r2SCAN predicts that an H atom (neighbours Ga at 1.61 Å (which has 3 O), In at 2.06 Å (5 O); nearest O at 2.55 and 2.69 Å) at an O vacancy holding one H (charge +1; as H on metal; the missing O was bonded to 1 In and 2 Ga; nearest metals Ga at 1.8 Å, Ga at 2.2 Å, In at 2.3 Å, In at 3.2 Å and Ga at 3.2 Å) in a-In-Ga-O (cation ratio In:Ga = 3:1) (remark: such values missed their lab check, which had only other elements; a learned potential made the glass) has a quadrupole coupling C_Q of ²H of 0.065 MHz and a field-gradient asymmetry η of 0.34. LAK predicts that TiRuSi (Ima2, #46) (r²SCAN meta-GGA geometry, axes labelled b, a, c from longest to shortest) has a ballistic conductance per area (across the (001) plane) of 0.147 ×10¹⁵ S/m², a ballistic conductance per area (across the (100) plane) of 0.299 ×10¹⁵ S/m², a ballistic conductance per area (across the (010) plane) of 0.117 ×10¹⁵ S/m², a ballistic conductance per area (across the (110) plane) of 0.274 ×10¹⁵ S/m², a ballistic conductance per area (across the (101) plane) of 0.236 ×10¹⁵ S/m² and a ballistic conductance per area (across the (011) plane) of 0.151 ×10¹⁵ S/m². r2SCAN+rVV10//rev-vdW-DF2 predicts that the decomposition of the SiH adsorbate to H and Si adatoms on cobalt (0001) (remark: the same calculation in rev-vdW-DF2 missed its lab check; the saddle is mainly another motion than the bond's breaking) has an activation barrier from the adsorbed reactant of 0.50 eV. rev-vdW-DF2//r2SCAN+rVV10 gives the reaction O-H* + Si2Cl6 → O-Si(SiCl3)Cl2* + HCl (first ligand exchange; SiCl3 = trichlorosilyl) on hydroxylated bixbyite In<sub>2</sub>O<sub>3</sub>(111) surface with a bridging OH density of 3.4 nm⁻² (in-plane supercell area 1.78 nm²) (remark: not checked against measurements; other bonds change too) a reaction energy (from the separated reactants to the separated products) of -0.94 eV.